DFT results

amorphous In-Ga oxide (In:Ga = 1:1), In atom (bonded to 5 O; 3.89 Å from the defect) at an O vacancy holding one H (charge +1; as H on metal; the missing O was bonded to 3 Ga; nearest metals Ga at 1.7 Å, Ga at 2.0 Å, Ga at 2.3 Å, Ga at 3.3 Å and In at 3.5 Å); r2SCAN meta-GGA (remark: not checked against measurements; a learned potential made the glass; without the cell's charged background, about 0.2 eV higher per unit of positive charge; with the core hole its sign may differ); initial-state In 1s core-level shift (CLS) from the mean In binding energy in the defect-free film 0.01 eV; initial-state indium 1s core-electron binding energy minus that of the same atom without the defect -0.04 eV
bare, unpassivated NiSi(010) (space group No. 62, Pnma setting, b shortest), Cl atom (bonded to P, and to Ni of the surface; one of 2 alike) of intact adsorbed PCl3, coverage 0.89 × 10¹⁴ cm⁻²; PBEsol ΔSCF on r2SCAN+rVV10 geometries (remark: not checked against measurements; the thin slab distorts; the surface is metastable, as it has a lower form; at best metastable, as a reacted form is lower); Cl 2p3/2 binding energy shift relative to Cl bonded to P in gas-phase PCl₃ (work function of the adsorbate-free surface added) -3.22 eV
hexagonal GaN (gallium mononitride) (space group P6₃mc), F substituting for N at a mixed (a+c) threading dislocation, 1/3⟨11-23⟩(11̄00) slip system, dislocation line along [0001], lowest-energy core configuration found, 1 defect per 10.4 Å of dislocation length; r2SCAN meta-GGA (remark: this method missed its lab check in Si; may not be converged with the cell's size; the clean core glided as it trapped holes); defect–dislocation interaction energy, attraction counted as positive, Fermi energy 0.5 eV above the valence band edge 2.57 eV; defect–dislocation interaction energy, attraction counted as positive, Fermi energy 1.99 eV above the valence band edge 3.98 eV
conversion of Rh(acac)(CO)₂* to co-adsorbed Rh(CO)₂* and acac* on Rh(111) covered beforehand with 5.1 C₂H₅ per nm², 1.57 nm² cell, acac: acetylacetonate; optB88-vdW//rev-vdW-DF2 (remark: the same calculation in rev-vdW-DF2 missed its lab check on clean surfaces' barriers; the barrier may be too high, as the path starts above the reactants' lowest state; a lower path may have been missed); Ea from the adsorbed reactant 2.35 eV; ETS relative to the gas-phase reactant 0.69 eV
one Pb atom on free-standing monolayer 1T-PtS2 with one S vacancy in the upper face; RPBE on r2SCAN+rVV10 geometries (remark: the same calculation in r2SCAN+rVV10 missed its lab check); binding strength at the deepest site, measured from the isolated atom (positive if bound) 2.59 eV; energy of the lowest-energy site referenced to the adatom on the pristine sheet -1.54 eV
amorphous In-Zn-O with In:Zn = 1:2, Zn atom (bonded to 4 O at 1.90 to 2.05 Å), quenched structure 3, no defects; r2SCAN meta-GGA (remark: such values missed their lab check; a learned potential made the glass); ⁶⁷Zn quadrupolar coupling constant C_Q 21.0 MHz; quadrupolar asymmetry 0.58
GaSb(110) surface without adsorbates, neutral In atom on Ga's site, surface cell area 1.58 nm²; r2SCAN+rVV10 (remark: this method missed its lab check); total-energy difference E_surface layer − E_6th layer -0.19 eV; segregation energy from the sixth atomic layer to the second atomic layer, negative if favourable -0.11 eV; E_seg(6→3), negative = favourable -0.01 eV; segregation energy from layer 6 to layer 4, negative if favorable 0.00 eV
entrance-channel complex of the gas-phase WBr₂F₃ + HF → WBrF₄ + HBr protolysis, multiplicity: doublet; r2SCAN-D4//ωB97X-D3(BJ) (remark: not checked against measurements; strong spin-orbit coupling is left out); ΔH(298 K) relative to separated reactants -49.1 kJ/mol